Calculated properties

Crystal & Symmetry & Functional & Result \\
\hline
hexagonal Mg3PdCu2In3 & P-62m, No. 189 & r2SCAN & electrons per atom (filled shells, In 5p) 2.8; band centre from the Fermi level (filled shells, In 5p) -3.24 eV \\
CeAgPb & P63mc & r2SCAN & electrons per atom (filled shells, Pb 6s) 1.5; band centre from the Fermi level (filled shells, Pb 6s) -8.96 eV; electrons per atom (filled shells, Pb 6p) 3.1; band centre from the Fermi level (filled shells, Pb 6p) -1.98 eV \\
CrRuAs & Pnma & r2SCAN & electrons per atom (filled shells, Cr 3d) 5.0; band centre from the Fermi level (filled shells, Cr 3d) -2.16 eV; electrons per atom (filled shells, Ru 4d) 7.4; band centre from the Fermi level (filled shells, Ru 4d) -2.87 eV; electrons per atom (filled shells, As 4s) 1.5; band centre from the Fermi level (filled shells, As 4s) -12.66 eV \\
monoclinic Sr8Cu8O17 & C2/m, No. 12 & r2SCAN & electrons per atom (filled shells, Cu 3d) 9.2; band centre from the Fermi level (filled shells, Cu 3d) -2.90 eV; electrons per atom (filled shells, O 2p) 5.2; band centre from the Fermi level (filled shells, O 2p) -2.86 eV \\